First-principles data

formula  symmetry  system  method  remark  result  observed
triclinic copper antimony disulfide  P-1, No. 2  Co dopant on a Cu site (2-fold site), 1/8 substitution  r2SCAN meta-GGA  -  calculated energy gap between occupied and unoccupied states 0.000 eV  -
A15 trichromium silicide  -  Co dopant on a Cr site, 1/24 substitution  MACE-MPA-0 (machine-learned potential)  -  substitution energy 0.44 eV  -
tetragonal In5NP4  I-4, No. 82  neutral In-on-P antisite defect, 30-atom supercell  r2SCAN meta-GGA  -  calculated largest energy gap near the Fermi level 0.234 eV; calculated energy gap between occupied and unoccupied states 0.123 eV  -
monoclinic Sn5BiSe6  C2/m, No. 12  Al dopant on a Sn site (site 3 of 3), 1/20 substitution  r2SCAN+rVV10  doubtful: the cells may differ in a second way, such as a distortion that only some of them made, so their differences needn't come from the stated change  N(E) within ~0.4 eV of E_F 0.224 states/eV per atom  -
monoclinic Sr2ZrSnO6  C2/m, No. 12  neutral Sr-site vacancy, supercell size: 30 atoms, reference: pure elements  r2SCAN meta-GGA  -  E_form 9.89 eV  -
Ba2H3I  P-3m1  (11-20) surface, 11.1 Å film  HSE06 hybrid DFT  -  calculated E_g^dir 3.282 eV  -
cubic ZrRuFeSn  P-43m, No. 215  -  r2SCAN+rVV10  -  atomic volume 15.7 Å^3/atom  -
tetragonal Rb5CoTeO2  P4/mmm, No. 123  Cs dopant on a Rb site (10-fold site), 1/20 substitution  DSH  -  calculated energy gap between occupied and unoccupied states 1.542 eV; total magnetization of the cell 8 Bohr magnetons; maximum atom-resolved spin moment 2.335 Bohr magnetons  -
Mg2LaAg  F-43m  Y substituting for La, 1 in 8  r2SCAN+D3(BJ)  -  substitution energy 0.07 eV  -
rhombohedral Ti2CAs (11-20)  R-3m, No. 166  t_film = 7.9 Å  r2SCAN meta-GGA  -  surface energy per unit area 1.90 J m-2  -
tellurium-I (0001)  -  t_film = 11.9 Å  MS2  -  EA 5.02 eV  Te (P3121): electron affinity = 4.6 eV
tetragonal dihafnium silicide  I4/mcm, No. 140  Sc dopant on a Hf site, 1/16 substitution  DFT (PBEsol)  -  N(E) within ~0.4 eV of E_F 0.547 states/eV per atom  -
rhombohedral Co4NiCu2 (11-20)  R-3m, No. 166  t_film = 3.7 Å  r2SCAN meta-GGA  -  work function φ 4.35 eV  -
hexagonal dinickel silicide  P-62m, No. 189  As dopant on a Si site (11-fold site), 1/9 substitution  r2SCAN meta-GGA  -  substitution energy 0.90 eV  -
tetragonal Sc4NiCu3  P4/mmm, No. 123  neutral Sc-site vacancy (8-fold site), supercell size: 32 atoms, reference: pure elements  r2SCAN+rVV10  -  E_form 2.76 eV  -
P-Ti3AlC  -  Zr dopant on a Ti site, 1/24 substitution  DFT (PBEsol)  -  N(E) within ~0.4 eV of E_F 0.658 states/eV per atom  -
triclinic lithium cadmium borate (110)  P-1, No. 2  t_film = 8.8 Å  r2SCAN+D3(BJ)  doubtful: it includes the strain energy of another functional's geometry  surface energy per unit area 1.17 J m-2  -
Ti2CoCu3Al2  Pm  neutral Co-on-Cu antisite (next to 3 Al, 2 Co, 2 Cu and 2 Ti), 32-atom cell  r2SCAN meta-GGA  -  average displacement of first-nearest-neighbor atoms away from the defect site -0.025 Å; maximum displacement of a host atom from its unrelaxed position 0.163 Å  -
trigonal Ni6BSi2  P31m, No. 157  neutral Ni-on-Si antisite defect, supercell size: 27 atoms, reference: pure elements  SevenNet-l3i5 (machine-learned potential)  -  E_form 1.31 eV  -
orthorhombic Ga3NPSb  Imm2, No. 44  -  HSE06 hybrid DFT  -  N(E) within ~0.2 eV of E_F 0.154 states/eV per atom  -
glaserite-type K3ScV2O8  -  Ba dopant on a K site (12-fold site), dopant: Ba, 11.1%  vdW-DF2  doubtful: the moment doesn't fit the electron count, so bands are partly filled on this k-mesh  total magnetization of the cell 0.790 Bohr magnetons; maximum atom-resolved spin moment 0.108 Bohr magnetons  -
rhombohedral NiCuAl3  R3m, No. 160  -  SevenNet-0 (machine-learned potential)  -  G_VRH 28.24 GPa; VRH Young's modulus 78.36 GPa; C11 137.5 GPa; C12 91.94 GPa; C13 99.67 GPa; C33 210.6 GPa  -
La5Ir2Zn5  C2/m  -  r2SCAN+D3(BJ)-ATM  -  atomic volume 24.5 Å^3/atom  -
Ir2PbGe  Pmc21  -  DFT-LDA  -  N(E) within ~0.4 eV of E_F 0.526 states/eV per atom  -